[r²SCAN+rVV10] tetragonal Ba2HfS4(110) covered by tetragonal GeO2(110): work of separation W_sep = 1.06 J/m², shortest interatomic distance across the interface = 2.23 angstrom, interface dipole = 0.36 eV
[DFT-r2SCAN] NbRh/InAlP2(001): interfacial energy γ = 0.09 J/m²
[r²SCAN+rVV10 with HSE06 band edges] Ir(111) in contact with LaPO4(010): electron barrier height = 4.34 eV
[DFT-r2SCAN] NiGa/AlSb(001): interfacial energy γ = 0.73 J/m²
[DFT-r2SCAN] CoGa/GaAs(110): interfacial energy γ = 0.78 J/m²
[DFT-r2SCAN] CrP2 on 6H-SiC(0001): interfacial energy γ = 1.86 J/m²
[r²SCAN+rVV10] cubic ZnS(110) covered by rhombohedral SrSn2As2(0001): shortest interatomic distance across the interface = 2.77 angstrom, interface dipole = -0.77 eV
[r²SCAN+rVV10 with HSE06 band edges] cubic PbSe(110) on top of rhombohedral RbErS2(10-14) (remark: 4f levels left out): valence-band edge of PbSe above that of RbErS2 = 1.32 eV